Simulation summary

Within ωB97M-V/C-PCM//B3LYP-D4, the aqueous cleavage of the Si-N bond of Si(OH)2-NH in the ring Si(OH)2NH(SiH2NH) (a cluster model of silicon nitride) by H3PO4 (3 further explicit waters, etchant at 1 mol/L, associative path) (remark: this method missed its lab check; rough, as its top isn't a saddle; ωB97M-V's Si-N barriers are far below those from measured etch rates) is found to have a Gibbs free energy barrier at 25 °C (largest rise from the reactants or any preceding minimum) of 9.5 kJ mol⁻¹ and a base-10 logarithm of the per-bond Eyring rate in s⁻¹ at 25 °C and an etchant concentration of 1 mol L⁻¹ of 11.1.
Mo(321) with adsorbed MoO3 was studied in rev-vdW-DF2, where its shortest adsorbate-surface Mo-Mo bond length equals 2.66 angstrom, its closest O(ads)–Mo(surf) contact equals 1.99 angstrom and its longest Mo–O bond in the adsorbed species equals 1.97 angstrom.
Sr on Ba's site in rhombohedral BaTiO3 (R3m) was studied in r2SCAN (remark: this charge state isn't settled), where its nearest-neighbour distance dNN of Sr (neighbour: O), charge +2 equals 2.51 angstrom and its magnitude of the Sr displacement from its lattice site for defect charge +2 equals 0.16 angstrom.
a free-standing (110) film of 8 cation layers cut from polar orthorhombic (Pca21) ZrO2 (polar axis c, at +1.5% biaxial strain, bare) was studied in one-shot HSE06 on r²SCAN+rVV10 orbitals and geometries (remark: not checked against measurements), where its E_surf (mean of both faces, relative to the equally strained crystal) equals 1.46 J/m², its E − E_bulk(monoclinic P21/c, unstrained) equals 520.4 meV per cation and its excess energy of the equally strained parent bulk over the zero-strain bulk monoclinic polymorph (P21/c) equals 83.4 meV per cation.
Within HSE06, interstitial C near the interface of SiO2 on 4H-SiC(1-100) (5.7 Å into the amorphous SiO2 from interface 1, bonded to 1 O + 1 Si at charge +2, bonded to 1 O + 2 Si at charge -2) (remark: one site in one model) is found to have a net magnetic moment (spin only) in charge state 0 of 0.00 μB, a length of the shortest bond formed by the C atom, with O, charge state 0 of 1.211 angstrom and an IAO atomic charge of C for the defect in charge state 0 of -0.19 e.
Within PBEsol, Mg on the Si site at the Σ11 (113)[1-10] symmetric tilt grain boundary in fluorite CoSi2 (areal solute density 1/0.94 nm⁻²) (remark: not checked against measurements; the fracture surfaces are metastable) is found to have a solute-induced change in the work of separation per solute atom in the Rice-Wang model, lowest-energy site on either fracture surface (negative = embrittling) of -1.61 eV.
a two-atom system of uncharged N and Cu in free space (zero of energy at infinitely separated atoms, lowest electronic state obtained) was studied in scalar-relativistic PBE0 (remark: not checked against measurements), where its interatomic potential energy U(r) at r = 0.9 Å equals 40.24 eV, its interatomic potential energy U(r) at r = 1 Å equals 23.64 eV, its interatomic potential energy U(r) at r = 1.1 Å equals 13.15 eV, its interatomic potential energy U(r) at r = 1.2 Å equals 6.625 eV, its interatomic potential energy U(r) at r = 1.3 Å equals 2.654 eV and its interatomic potential energy U(r) at r = 1.4 Å equals 0.326 eV.
substitutional Zn at the Ta site 4.2 Å below the Si-terminated TaSi2(10-12) surface was studied in rev-vdW-DF2, where its height h of Zn above the top atoms of the bare surface equals -4.05 angstrom, its off-site relaxation distance of zinc equals 0.18 angstrom, its shortest Zn–Si distance equals 2.59 angstrom, its shortest Zn–Ta distance equals 3.00 angstrom, its q_Bader(Zn) equals 0.27 e and its largest atomic displacement in the host lattice equals 0.17 angstrom.
An ordered monolayer of the alkene C10H20 (Ge-H* + R-CH=CH2 → Ge-CH2CH2R*, R = octyl) on (2×1)-reconstructed Ge(100) surface with each dimer atom capped by a single H (packing density 3.13 molecules/nm², 1 per supercell) was studied in rev-vdW-DF2 (remark: this kind of calculation missed its lab check), where its molecular layer thickness, taken as the vertical distance from the uncoated surface's top atom to the layer's top atom, H not counted equals 7.8 angstrom.
Within LDA, rutile-structured TiO2 ((111) film strained to 50% of the lattice mismatch with MoO2, space group C2/c, ideal rutile axes with a ≤ b) (remark: the same calculation in PBEsol on the r2SCAN+rVV10 structure missed its lab check) is found to have an aa component of the electronic dielectric tensor of 6.95, an ion-clamped dielectric constant along b of 6.95 and a high-frequency relative permittivity parallel to the c axis of 8.64.
Within r²SCAN + spin-orbit coupling, D022 Ni3V (I4/mmm) (remark: not checked against measurements) is found to have a ballistic conductance per unit area across the (001) plane of 0.634 ×10¹⁵ S/m², a ballistic conductance per unit area across the (100) plane of 0.588 ×10¹⁵ S/m², a ballistic conductance per unit area across the (110) plane of 0.626 ×10¹⁵ S/m², a ballistic conductance per unit area across the (101) plane of 0.598 ×10¹⁵ S/m², a ballistic conductance per unit area across the (111) plane of 0.631 ×10¹⁵ S/m² and a ⟨G/A⟩ in the ballistic limit, averaged over all plane normals of 0.622 ×10¹⁵ S/m².
Within RPBE//rev-vdW-DF2, HCO adsorbed on Sc/Si-terminated ScSi(010) (axes c < a < b) (remark: the same calculation in rev-vdW-DF2 missed its lab check; the program warned about an electronic state) is found to have a ΔEf (vs. CH4(g), H2O(g), H2(g)) of 1.37 eV.
initially clean m-HfO2(-111) with substitutional S_O at an areal density of 1.5 nm⁻² (1.31 nm² surface cell) was studied in r²SCAN+rVV10 (remark: from a provisional projection), where its ⟨ICOHP⟩ of S–Hf bonds, added S bound to 3 Hf equals -3.78 eV and its mean ICOBI per S–Hf bond, added S with 3 Hf neighbours equals 0.65.
Within scalar-relativistic CCSD(T), a two-atom system of uncharged Cr and Pt in free space (lowest electronic state found, head-on collision, vs. center-of-mass energy) (remark: not checked against measurements; lacks spin-orbit coupling, which matters here; less sure, as one determinant describes the pair poorly) is found to have a classical turning point at 1 eV of 1.729 angstrom and a classical turning point at 3 eV of 1.656 angstrom.
Within PBEsol + Boltzmann transport with a constant mean free path, IrMg3 (P6_3cm) (DFT-r2SCAN optimised crystal structure) (remark: not checked against measurements) is found to have a three-axis average of the transverse orbital MR at a field-mean free path product of 100 T nm of 8.4 %, a three-axis average of the transverse orbital MR at a field-mean free path product of 1000 T nm of 110 %, a relative resistivity change from orbital motion in a longitudinal magnetic field, averaged over three axes at Bℓ = 100 T nm of 3.3 % and a relative resistivity change from orbital motion in a longitudinal magnetic field, averaged over three axes at Bℓ = 1000 T nm of 33 %.
interstitial F at the coincidence interface of Si-terminated CoSi2(111) with N-terminated wurtzite AlN(000-1) (1.10 nm² of interface per solute atom, surface cell ratio 9:13, relative rotation 13.9°, residual AlN strain 0.7% / 0.7%) was studied in PBEsol (remark: the same calculation in r2SCAN missed its lab check; an idealized interface, with no sites tried inside the AlN; a lower, rearranged form isn't counted; a lower, rearranged form on a fracture surface isn't counted; the conductor would break within itself first), where its solute-induced change in the work of separation per solute atom in the Rice-Wang model, solute on the CoSi2 side after fracture (negative = embrittling) equals -1.58 eV.
Within PBE0-D3(BJ)//ωB97X-D3(BJ), the gas-phase dissociative ionization e⁻ + Ir(EtCp)2 → Ir(EtCp) + EtCp⁺ + 2 e⁻ (remark: not checked against measurements; a ground state's spin is unsure) is found to have an Eth (thermochemical, 0 K) of 12.40 eV.
Within ωB97M-V//ωB97X-D3(BJ), gaseous CoCp(CO) (name: carbonyl(cyclopentadienyl)cobalt) (remark: not checked against measurements; spin-contaminated) is found to have an adiabatic electron affinity (AEA) of 0.83 eV and a VDE (anion) of 1.35 eV.
Within RPBE on r²SCAN geometries, interstitial Ag in TaC (Fm-3m) (remark: not checked against measurements; it pushes an atom of C off its site) is found to have a dissolution energy of Ag, referenced to bulk Ag of 10.39 eV.
The etch step (*O)(*Si)(*SiH)SiF + HF(g) + H2O(g) → (*Si)(*SiH)SiF2···*OH + H2O(g) (HF adding across the Si-O back bond, with H2O as the proton's relay; O inserted in one of its back bonds) on (2×1)-reconstructed Si(100) surface with each dimer atom capped by a single H (1.18 nm² surface cell) was studied in rev-vdW-DF2//r²SCAN+rVV10 (remark: not checked against measurements; a better way to the gas may need less), where its E_des of the gaseous product equals 0.73 eV.
gaseous W(O)Me2 (name: dimethyloxotungsten) was studied in ωB97M-V//ωB97X-D3(BJ) (remark: a ground state's spin is unsure), where its W 5d AO contribution to the ionized MO (vertical ionization) equals 91 %, its H 1s AO contribution to the ionized MO (vertical ionization) equals 7 % and its RMS radius of the orbital vacated by vertical ionization equals 1.4 angstrom.
Within LDA, In-doped monoclinic Hf0.5Zr0.5O2 (P21/c) with In on 12.5% of cation sites and charge-compensating vacancies on 3.12% of O sites (no applied stress, one SQS realization with cell contents Hf14Zr14In4O62) (remark: not checked against measurements) is found to have an energy relative to the polar orthorhombic Pca2_1 phase of -31.9 meV per formula unit.
The reaction Al-O + H2O → Al-OH + H-O of one molecule with one Al-O bond in amorphous Al2SiO5 network (pre-reaction complex at one 1.92 Å bond chosen for its low TS energy, attacked Al coordinated by 5 O, leaving O by 3 Al at 124° and 127° to that bond) was studied in r²SCAN+rVV10 (remark: a learned potential made the glass), where its interatomic distance from the attacked Al center to the leaving-group O equals 1.95 angstrom, its Al–O_mol distance at the attacked Al equals 1.93 angstrom, its distance d(O–H) between the molecule's O and the H being transferred equals 0.97 angstrom and its separation between the departing oxygen and the hydrogen being transferred equals 2.40 angstrom.
A C atom (bonded to 3 H and C; 2.5 Å above the adsorbate-free surface's top heavy atom) of intact adsorbed acetone on bare C54-phase TiSi2(001) (θ = 0.64 nm⁻²) was studied in PBEsol ΔSCF on r²SCAN+rVV10 geometries (remark: its lab check passed, but had no case like this; the thin slab distorts; the surface is metastable, as it has a lower form), where its EB(C 1s) (EF = 0, calibrated to one experimental line) equals 285.24 eV.
Within r2SCAN, the Re_{Si} defect in β-N4Si3 (q = -1) (remark: such values missed their lab check; the frozen core may make Si's shifts 10 to 20% too large) is found to have an initial-state Si 2p core-level binding energy shift relative to the pristine crystal for an atom 2.8 Å from the defect center of -0.55 eV, a mean Si 2p BE shift vs. defect-free bulk in the initial-state approximation (2 atoms 3.0 Å from the defect centre, lower-valued of 2 groups at this distance) of -0.92 eV, an average initial-state Si 2p core-level shift (CLS, binding-energy scale) from pristine bulk for 2 atoms in the shell 3.0 Å from the defect center, higher in value of the shell's 2 environments of -0.83 eV, an initial-state Si 2p core-level binding energy shift relative to the pristine crystal for an atom 3.2 Å from the defect center of -0.64 eV and an initial-state Si 2p core-level binding energy shift relative to the pristine crystal for an atom 3.4 Å from the defect center of -0.75 eV.
Within r²SCAN+rVV10, a C atom (bonded to H, O and 2 C; one of 3 alike) of gaseous triisopropoxyborane (B(OiPr)3) (isolated, in vacuum) is found to have a C-H bond distance of 1.09 angstrom, a C-O bond distance of 1.44 angstrom, a shortest C–C bond of 1.51 angstrom and a longest C–C bond length of 1.52 angstrom.
An O atom (bonded to 2 In, 1 Ga and 1 Zn at 1.92 to 2.30 Å) in In-Ga-Zn oxide (amorphous, 4:2:3 metal atomic ratio) (sample 4, generated by quenching, no defect introduced) was studied in HSE06 on r²SCAN geometries (remark: such values missed their lab check; a learned potential made the glass), where its ¹⁷O QCC (C_Q) equals 2.05 MHz.
Within PBE0-D3(BJ)//ωB97X-D3(BJ), gaseous InMe2(OtBu) (name: (tert-butoxo)dimethylindium) (remark: not checked against measurements) is found to have an adiabatic ionisation potential (AIP) of 7.86 eV, an adiabatic electron affinity (AEA) of 0.53 eV and a VDE (anion) of 1.35 eV.
Within rev-vdW-DF2, an adlayer of Me-amd on Ru(10-11) (0.93 nm² cell, Me-amd: N,N'-dimethylacetamidinate) (remark: a forced packing, past saturation) is found to have a surface work function at 4.3 adsorbates/nm² of 2.28 eV and an average QTAIM (Bader) charge per adsorbate at 4.3 nm⁻² of -0.51 e.
The W solute atom at the (100) surface of Cu (Fm-3m) (substitutional W on a top-layer Cu site at the step foot of unreconstructed vicinal (9 -1 1), 11.4 Å wide terraces, one W every 7.6 Å along the [011] step direction) was studied in RPBE on rescaled PBEsol geometries (remark: relaxed with another moment than this method's), where its μ(W) equals 0.5 μB.
Within ωB97X-D3(BJ), gaseous ZnEt(nPr) (name: ethyl(propyl)zinc) is found to have a centre-to-ligand Zn–C distance of 1.957 angstrom and a ∠C–Zn–C of 178 deg.
Within transition-state theory on rev-vdW-DF2//r²SCAN+rVV10, MoCl5 adsorbed on a full inhibitor layer of butylphosphonic acid (bound by BuPO3H2 → PC4H10O3* + ½ H2; 5.4 per nm²), less one molecule per cell, on bare W(110) (1.48 nm² cell) (remark: not checked against measurements; the adsorbed precursor is ionized, so this holds only at about one per cell; the reference layer relaxed to a lower form; with estimated vibrations) is found to have an Arrhenius desorption activation energy of the intact molecule at 400 °C of 1.97 eV, a decadic logarithm of the molecular desorption rate constant in s⁻¹ at 250 °C of -2.1, a decadic logarithm of the molecular desorption rate constant in s⁻¹ at 400 °C of 2.1 and a decadic logarithm of the molecular desorption rate constant in s⁻¹ at 550 °C of 4.8.